crystal  system  method  result
transition state in the aqueous oxidation of the Ge-Ge bond of Ge(GeH3)2(OH)-GeH3 (a cluster model of germanium) by HO2⁻  3 further explicit waters, etchant at 1 mol/L, one-step oxidation; at this point: 2 Ge-O bonds form, Ge-Ge breaks, O-O breaks and H transfer  B3LYP-D4/C-PCM  Ge–Ge distance to the leaving group 2.643 Å; absolute value of the imaginary frequency 483 cm-1; incipient Ge–O bond length 1.920 Å; angle θ between the incipient bond and the bond to the leaving group (LG) 65 °
second transition state in the aqueous oxidation of the Ge-Ge bond of GeH(GeH3)(OH)-GeH3 (a cluster model of germanium) by H2O2  3 further explicit waters, etchant at 1 mol/L, multistep oxidation; at this point: Ge-O forms, Ge-Ge breaks and O-O breaks  B3LYP-D4/C-PCM  Ge–Ge distance to the leaving group 2.540 Å; absolute value of the imaginary frequency 493 cm-1
first transition state in the aqueous cleavage of the Ge-Ge bond of GeH2(OH)-GeH3 (a cluster model of germanium) by HF  3 further explicit waters, etchant at 1 mol/L, associative path; at this point: Ge-F forms and 4 H transfers  B3LYP-D4/C-PCM  Ge–Ge distance to the leaving group 2.434 Å; absolute value of the imaginary frequency 367 cm-1; incipient Ge–F bond length 2.160 Å; angle θ between the incipient bond and the bond to the leaving group (LG) 84 °
the second transition state in the aqueous cleavage of the Ge-Ge bond of GeH(OH)2-GeH3 (a cluster model of germanium) by HF2⁻  3 further explicit waters, etchant at 1 mol/L, associative path; at this point: Ge-Ge breaks  B3LYP-D4/C-PCM  Ge–Ge distance to the leaving group 3.516 Å; absolute value of the imaginary frequency 65 cm-1
first transition state in the aqueous oxidation of the Ge-Ge bond of Ge(GeH3)2F-GeH3 (a cluster model of germanium) by H2O2  3 further explicit waters, etchant at 1 mol/L, multistep oxidation; at this point: Ge-O forms and 2 H transfers  B3LYP-D4/C-PCM  Ge–Ge distance to the leaving group 2.442 Å; absolute value of the imaginary frequency 272 cm-1; incipient Ge–O bond length 2.191 Å; angle θ between the incipient bond and the bond to the leaving group (LG) 89 °
second transition state in the aqueous cleavage of the Ge-Ge bond of Ge(GeH3)(OH)2-GeH3 (a cluster model of germanium) by water  3 further explicit waters, in pure water, associative path; at this point: Ge-Ge breaks  B3LYP-D4/C-PCM  Ge–Ge distance to the leaving group 3.338 Å; absolute value of the imaginary frequency 78 cm-1
first transition state in the aqueous cleavage of the Ge-Ge bond of Ge(OH)3-GeH3 (a cluster model of germanium) by OH⁻  3 further explicit waters, etchant at 1 mol/L, associative path; at this point: Ge-O forms  B3LYP-D4/C-PCM  Ge–Ge distance to the leaving group 2.430 Å; absolute value of the imaginary frequency 93 cm-1; incipient Ge–O bond length 2.559 Å; angle θ between the incipient bond and the bond to the leaving group (LG) 80 °
transition state in the aqueous oxidation of the Ge-Ge bond of Ge(GeH3)3-GeH3 (a cluster model of germanium) by H2O2  3 further explicit waters, etchant at 1 mol/L, one-step oxidation; at this point: 2 Ge-O bonds form, Ge-Ge breaks, O-O breaks and H transfer  B3LYP-D4/C-PCM  Ge–Ge distance to the leaving group 2.617 Å; absolute value of the imaginary frequency 538 cm-1; incipient Ge–O bond length 2.538 Å; angle θ between the incipient bond and the bond to the leaving group (LG) 52 °